Within r²SCAN ΔSCF on r²SCAN+rVV10 geometries, a Cl atom (bonded to Ge of the surface) of the adsorbed product of the step Ge-H* + BCl3 → Ge-Cl* + BHCl2 on Ge(100)-(2×1), with one H on each dimer atom (coverage 0.78 per nm²) (remark: not checked against measurements; the product may have lower forms) is found to have a Cl 2p3/2 core-level shift (CLS) from the line of Cl bound to B in gas-phase BCl3 of -3.78 eV, a Cl 2p3/2 binding-energy shift excluding final-state relaxation, relative to Cl bound to B in gaseous BCl3 of -1.27 eV and an electronic relaxation part of the chlorine 2p3/2 XPS shift, referenced to Cl attached to B in BCl3 vapour of -2.51 eV. Within r²SCAN with a full core hole, an O atom (neighbours Ga at 1.87 Å (which has 4 O), Zn at 1.99 Å (4 O), Zn at 2.02 Å (4 O), Zn at 2.26 Å (3 O); 3.45 Å from the defect) at an O vacancy (charge 0; the missing O was bonded to 4 Zn; nearest metals Zn at 1.6 Å, Zn at 1.8 Å, Zn at 1.8 Å, Zn at 2.9 Å and Zn at 3.1 Å) in amorphous In-Ga-Zn-O (In:Ga:Zn = 1:3:6) (remark: such values missed their lab check; a learned potential made the glass) is found to have an O K-edge absorption onset shift relative to the same atom without the defect of -0.32 eV and a ΔE_centroid (O K-edge XAS, relative to the same atom without the defect) of -0.10 eV. The reaction Si-C + HCl → Si-Cl + H-C of one molecule with one Si-C bond in amorphous silicon oxycarbide with 9% C and no H (modelled as Si42C10O64) (mean over 3 typical bonds) was studied in r²SCAN+rVV10 (remark: this method missed its lab check on reaction energies; the glass is a bond-switching model), where its E(product) − E(empty glass) − E(free molecule) equals 1.57 eV. A nearest-neighbor Ti_{Hf}–Ca_{Hf} pair in monoclinic HfO2 (charge state -1, total spin 1/2, approximate point group C1) was studied in r²SCAN on HSE06 geometries (remark: this charge is never the stable one), where its total spin-up minus spin-down population of the Ca atoms equals 0.01 electrons, its total spin-up minus spin-down population of the Hf atoms equals -0.02 electrons, its total spin-up minus spin-down population of the O atoms equals 1.04 electrons and its total spin-up minus spin-down population of the Ti atoms equals -0.02 electrons.